formula & symmetry & system & method & remark & result \\
\hline
amorphous phase of In-Ga-Zn-O with 4:1:1 cation stoichiometry & - & O atom (neighbours Ga at 1.95 Å (which has 5 O), In at 2.14 Å (5 O), In at 2.16 Å (6 O), In at 2.20 Å (6 O)), non-defective cell, melt-quench realization 5 & LAK ΔSCF on r2SCAN geometries & not checked against measurements; a learned potential made the glass & core-electron binding energy shift ΔCEBE of O 1s from the O mean in the defect-free film 0.07 eV \\
SiO₂ on pseudomorphic Si₀.₇₅Ge₀.₂₅(110) with the in-plane lattice constant of Si & - & Si dangling bond (backed by three Si, a centre of the Pb family) near the interface, 0.9 Å into the Si0.75Ge0.25 from interface 1, total charge 0, reaction: Si-H + H′2 → Si-H′ + HH′ & HISS & one path at one site in one model; the same calculation in HSE06 missed its lab check & initial-state energy EIS referenced to the isolated neutral passivated dangling bond and H₂(g) 0.08 eV; transition-state energy relative to the isolated neutral passivated site and gas-phase H₂ 2.90 eV; FS energy vs. lone neutral passivated center and H₂(g) 0.09 eV \\
bare β-Si3N4(0001) & - & S atom (in F2S; bonded to 2 F, and to 2 N of the surface) of reacted SF6 (split into F2S (on N) and 4 × F (on Si)), coverage 0.67 per nm² & r2SCAN ΔSCF on r2SCAN+rVV10 geometries & not checked against measurements; the surface is metastable, as it has a lower form; other products may be lower & ΔEB(S 2p3/2) relative to S bound to 6 F in SF₆(g) -5.17 eV; initial-state contribution to the sulfur 2p3/2 chemical shift from sulfur with 6 bonded fluorine neighbours in SF₆ vapour -3.20 eV; core-hole screening part of the S 2p3/2 CLS relative to S coordinated to 6 F in an isolated SF₆ molecule -1.97 eV \\
a-InGaO (In:Ga = 2:1) & - & O atom (bonded to 2 In and 1 Ga; to 3 In and 1 Ga without the defect; 1.57 Å from the defect) at an O vacancy holding two H (charge +2; as one H on metal and a hydroxyl; the missing O was bonded to 2 In and 2 Ga; nearest metals Ga at 1.8 Å, Ga at 1.9 Å, In at 2.7 Å, In at 3.2 Å and Ga at 3.5 Å) & r²SCAN & such values missed their lab check; a learned potential made the glass; includes a lasting rearrangement of the glass & ¹⁷O QCC (C_Q) 3.28 MHz; quadrupolar asymmetry 0.49 \\
amorphous phase of In-Ga-Zn-O with 3:1:1 cation stoichiometry & - & O atom (bonded to 2 In and 2 Zn; 2.86 Å from the defect) at an O vacancy with one H 3.6 Å away (charge -1; as H on metal; the missing O was bonded to 2 In and 1 Zn; the metals nearest to the vacant site are In at 1.6 Å, In at 2.1 Å, In at 2.2 Å, Zn at 2.6 Å and Zn at 3.1 Å) & LAK on r2SCAN geometries & such values missed their lab check; a learned potential made the glass; it may ionize in a larger cell; metals trap two of the electrons, and in HSE06 such forms are almost never as stable as charge +1 & ¹⁷O QCC (C_Q) -2.31 MHz \\
a-GaZnO (Ga:Zn = 1:1) & - & O atom (bonded to 2 Ga and 2 Zn; to 2 Ga and 1 Zn without the defect; 2.49 Å from the defect) at an O vacancy holding one H (charge -1; as H on metal; the missing O was bonded to 2 Ga and 1 Zn; nearest metals Zn at 1.7 Å, Ga at 1.9 Å, Zn at 2.5 Å, Zn at 3.0 Å and Ga at 3.1 Å) & HSE06 on r2SCAN geometries & such values missed their lab check; a learned potential made the glass; metals trap two of the electrons; includes a lasting rearrangement of the glass & ¹⁷O QCC (C_Q) 1.86 MHz \\
OH adsorption on fluorinated bixbyite Y₂O₃(111), F coverage 9.3 nm⁻² & - & intact molecule, surface coverage 0.52 nm^-2 & r2SCAN+rVV10 & not checked against measurements; a self-trapped state could be lower; the gap nearly closes, so it's sensitive to the cell and method; one of several forms of this termination; a bond of the surface opens & binding energy to the surface (negative if bound) -1.52 eV \\
polar orthorhombic (Pca21) ZrO2 with S on 6.25% of the anion sites & - & stress-free, Zr32O60S4 cell, lowest unconstrained path found for polarization reversal in 32 formula units & r2SCAN+rVV10 & - & volume per cation site at the transition state 35.01 Å³; calculated Eg (at the transition state) 2.83 eV \\
diamond(100)-(2×1), with one H on each dimer atom, after adsorbing 1.0 O per nm² & - & reaction O(g) → O(surface), periodic surface cell, 1.01 nm² in area & rev-vdW-DF2//r2SCAN+rVV10 & r2SCAN+rVV10 missed its lab check on metals; a rebuilt layer, which a real surface needn't reach & cumulative average reaction energy up to this coverage, starting from zero -4.76 eV \\
NH₂/H-terminated GaN(10-10) (one NH₂ on each surface Ga, one H on each surface N) & - & band of the rock of CH3 bonded to Si (mixed with the antisymmetric Si-C stretch of CH3 bonded to Si; the 2nd highest in wavenumber of 3 such; 2 modes per cell) at the reacting site after the step N-H* + SiMe3(NMe2) → N-SiMe3* + HNMe2, computational cell 1.0 nm² in area & rev-vdW-DF2 & not checked against measurements; the product may have lower forms & infrared intensity I⊥ (per cell, field perpendicular to the surface plane) 3.6 km/mol \\
Sn_6 on 2D hexagonal BN (monolayer) & - & adsorbed without reacting with the surface & r2SCAN+rVV10 & this method missed its lab check & energy change on going from the flat-lying to the heaped or upright form -1.40 eV \\
diamond cubic Si & Fd-3m & Au on Si's site next to interstitial Mn, charge 0, spin 2, about Cs symmetry, nucleus: Au with 4 Si at 2.33 to 2.47 Å and 1 Mn at 2.54 Å, part of the defect, 2.54 Å from the atom with the most spin & HSE & transition-metal guests' couplings missed their lab check; sensitive to the k-mesh; rough, as it's sensitive to the k-mesh; the orbital term is left out, and may be large & ¹⁹⁷Au isotropic hyperfine coupling constant 6.87 MHz; ¹⁹⁷Au hyperfine anisotropy parameter (A∥ − a_iso)/2 -3.38 MHz \\
amorphous In-Ga-Zn oxide (In:Ga:Zn = 1:3:2) & - & Ga atom (bonded to 4 O; 3.88 Å from the defect) at an O vacancy (charge 0; the missing O was bonded to 1 In and 2 Ga; nearest metals Ga at 1.8 Å, In at 1.8 Å, Ga at 2.8 Å, Ga at 3.3 Å and Zn at 3.3 Å) & r²SCAN & such values missed their lab check; a learned potential made the glass & ⁷¹Ga quadrupole coupling constant (C_Q) 19.9 MHz; quadrupolar asymmetry 0.77 \\
bare Rh(111) & - & ordered monolayer of the phosphonic acid C8H19O3P (R-PO(OH)2 → RPO3H* + ½ H2, R = octyl) & BEEF-vdW on rev-vdW-DF2 geometries & not checked against measurements; a small difference, which magnifies errors & differential reaction energy per molecule from 3.22 to 4.02 molecules/nm² (negative = favorable) -0.8 eV; differential reaction energy per molecule from 4.02 to 4.60 molecules/nm² (negative = favorable) -1.9 eV \\
nitrided SiO₂ film on the Si(001) substrate & - & Si atom (bonded to 2 N at 1.73 to 1.75 Å and 2 Si at 2.34 to 2.36 Å; bonded to the added N; 1.2 Å into the Si from the interface) at a regular Si-Si bond with added NH (charge 0; 0.8 Å into the Si from the interface) in a stack & HSE06 ΔSCF & atoms' shifts narrowly missed their lab check; one small model of the interface; the frozen core made Si's shifts 12% too large in test molecules & Si 2p core-level shift (CLS) referenced to the same atom in the defect-free cell 0.27 eV \\
La-doped HfO₂/SiO₂ bilayer on the Si(001) substrate & - & Si atom (bonded to 1 F at 1.59 Å, 1 O at 1.64 Å and 2 Si at 2.36 Å; bonded to the added F; 0.5 Å into the Si from the Si/SiO2 interface at the channel's lower face) at a Si dangling bond (backed by two Si and one O) with added F (charge 0; 0.2 Å into the amorphous SiO2 from the Si/SiO2 interface at the channel's lower face) in a stack & PBEsol ΔSCF on HSE06 geometries & atoms' shifts narrowly missed their lab check; one small model of the interface; the frozen core made Si's shifts 12% too large in test molecules & Si 2p core-level binding-energy shift ΔEB from the average peak position inside the pristine silicon 1.80 eV; initial-state contribution to the Si 2p core-level shift relative to the mean line position inside the defect-free Si 1.06 eV; final-state contribution to the Si 2p core-level shift relative to the mean line inside defect-free Si 0.74 eV \\
monoclinic ZrO2 & P21/c & Pt on Zr's site, net spin 2 μB at charge +2 and 1 μB at charge +1 & HSE & the same atoms are lower as another defect; such energies were too low in their lab check & vertical emission energy for recombination of a conduction band electron with the defect in charge state +2 4.21 eV \\
Al & #225 & complex of an interstitial hydrogen atom and the vacancy & r²SCAN & - & Ω_rel (supercell size: 216 sites) -1.9 Å³; d_min(defect–Al) 1.83 Å; separation between the H defect and the vacancy center 1.56 Å \\
a-InGaO (In:Ga = 1:5) & - & In atom (bonded to 5 O at 2.05 to 2.26 Å), non-defective cell, melt-quench realization 4 & HSE06 on r2SCAN geometries & such values missed their lab check, which had only other elements; a learned potential made the glass & ¹¹⁵In nuclear quadrupole coupling constant (C_Q) -169 MHz \\
interstitial H₂ in amorphous Ga-Zn-O (Ga:Zn = 2:1) & - & averaged over void-adjacent sites & HSE06 + transition-state theory with r2SCAN prefactors & a learned potential made the glass; not checked against measurements & log10 of the hop frequency (s⁻¹) of H₂ over its lowest migration barrier at 100 °C, q = 0 1.7; log10 of the hop frequency (s⁻¹) of H₂ over its lowest migration barrier at 250 °C, q = 0 4.6; log10 of the hop frequency (s⁻¹) of H₂ over its lowest migration barrier at 400 °C, q = 0 6.2 \\
pristine tungsten (110) substrate & - & F atom (in F3W; bonded to W, and to W of the surface; one of 2 alike) of the adsorbed product of the step WF4* → WF3* + F* (earlier: WF6 dissociates at its bond to F, then the fragment gives F to the face), surface coverage 0.88 nm⁻² & RPBE ΔSCF on r2SCAN+rVV10 geometries & not checked against measurements; the product may have lower forms & F 1s BE shift (after adding the work function of the surface without adsorbates, reference: F attached to W in WF₆ vapor) -3.82 eV \\
Si(110) with H termination away from the reaction site & - & reaction CH3* + H* → CH4(g) (recombinative desorption) at two top atoms that face each other across a trough (Ge-CH3 and Ge-H), slab model with a 1.25 nm² lateral cell & HSE06-D3(BJ)//r2SCAN+rVV10 with a CCSD(T) cluster correction & r2SCAN+rVV10 missed its lab check on barriers; a state with two lone dangling bonds may have a lower, spin-polarized form & activation barrier relative to the start of the reaction pathway 2.81 eV \\
ZnO & P63mc & wurtzite structure, under a constant hydrostatic pressure of 4 GPa, in tension along [0001], other stresses relaxed, stress and strain counted from the hydrostatic state & r²SCAN & - & volume change at 15% tensile strain 5.0 %; volume change at 17.5% tensile strain 6.6 %; volume change at 18.8% tensile strain 7.9 %; volume change at 20% tensile strain 9.2 %; volume change at 21.2% tensile strain 11.2 %; volume change at 22.5% tensile strain 23.6 % \\
SiCl₄ adsorbed on Si-terminated RhSi(011) (MnP type, axes b < a < c) carrying 12.6 preadsorbed Si per nm² & - & slab area 1.58 × 10⁻¹⁴ cm² per cell & r2SCAN+rVV10//rev-vdW-DF2 & the same calculation in rev-vdW-DF2 missed its lab check on clean surfaces; the search may have missed a lower arrangement of the layer & ΔE_ads (negative for stable adsorption) -0.46 eV; adsorption energy difference from the bare surface (positive if weaker) 0.05 eV \\
gas-phase dissociative electron attachment e⁻ + AsH(NEt2)2 → AsH(NEt2)⁻ + NEt2 & - & - & PBE0-D3(BJ)//ωB97X-D3(BJ) & not checked against measurements & thermochemical threshold Eth(0 K) 1.22 eV \\
reaction Mo(CH2CHCH2)Cp(CO)2(g) + 7 N2H4(g) → Mo(s) + CH3CHCH2(g) + 5 HCN(g) + 2 CO(g) + 9 NH3(g) & - & - & CCSD(T) with measured sublimation enthalpies & - & reaction enthalpy ΔH at T = 298 K -5.28 eV \\
polar o-ZrO₂ co-doped with cation-site Ta (6.25%) and anion-site N (3.12%) & - & unstressed, one Zr₃₀Ta₂O₆₂N₂ SQS, uniform polarization inversion, polar → tetragonal → reversed polar & LDA & not checked against measurements & polarisation switching barrier 40.2 meV per formula unit; relative energy of the reversed state (initial state = 0, dopants not redistributed) 0.3 meV per formula unit; spontaneous polarisation along c, taken as half the switched charge 56.2 μC/cm² \\
a-GaZnO (Ga:Zn = 1:5) & - & Zn atom (bonded to 4 O at 1.90 to 2.16 Å), non-defective cell, melt-quench realization 6 & HSE06 on r2SCAN geometries & such values missed their lab check; a learned potential made the glass & ⁶⁷Zn quadrupole coupling constant (C_Q) -19.9 MHz \\
Si₂Ta & #180 & vacancy-mediated migration of iridium, substitutional on the Ta site, paired with a Ta vacancy, chemical potentials limited by the elemental phases or spontaneous vacancy formation, competing compounds neglected & PBEsol on r2SCAN geometries & the same calculation in r2SCAN missed its lab check; an upper bound; a lower path may be missing; diffusion in real samples may be far faster & diffusion activation energy at the equilibrium vacancy concentration under Ta-rich conditions 8.77 eV; diffusion activation energy at the equilibrium vacancy concentration under Si-rich conditions 7.03 eV \\
AsGa & - & complex of beryllium at the gallium position and silicon at the gallium position, charge 0, Cs symmetry, local vibrational mode: the highest of 6 & PBEsol at r2SCAN's lattice & - & harmonic frequency calculated in the 64-atom host supercell with one k-point 487 cm⁻¹ \\
bixbyite In₂O₃ & #206 & complex of gallium at the indium position and molybdenum at the indium position, charge +2, spin 1/2, on the In site with 6 O at a mean 2.19 Å and the In site with 6 O at a mean 2.19 Å, about C1 symmetry, nucleus: Ga with 5 O at 1.89 to 2.10 Å, part of the defect, 3.51 Å from the atom with the most spin & r2SCAN on HSE06 geometries & the isotropic part lacks core polarization; in a test radical the isotropic part was over 25% off the all-electron value & A_iso(⁶⁹Ga) 18.8 MHz; axial hyperfine coupling constant b of ⁶⁹Ga (with A∥ = a + 2b) 0.53 MHz \\
pristine Ru(0001) slab & - & band of the antisymmetric deformation of CH3 bonded to N (the lower in wavenumber of 2 such; 2 modes per cell) at the reacting site after the step SiMe3* → SiMe2* + Me* (earlier: SiMe3(NMe2) dissociates at its bond to NMe2), computational cell 1.0 nm² in area & r2SCAN+rVV10 & such values missed their lab check in r2SCAN+rVV10; the product may have lower forms & harmonic vibrational frequency (intensity-weighted average) 1389 cm⁻¹; harmonic wavenumber with deuterium substituted for hydrogen 997 cm⁻¹ \\